Computed values

r2SCAN+rVV10 run on Rb2GaSb2 [No. 62] finished: E_form = -0.54 eV per atom
r2SCAN meta-GGA run on BaSn(IO3)6 [No. 146] finished: E_form = -0.74 eV per atom
r2SCAN+rVV10 run on LaZrSe3 [C2/m] finished: E_form = -1.89 eV per atom
r2SCAN meta-GGA run on CrMn6Al5 [Cmmm] finished: E_form = -0.26 eV per atom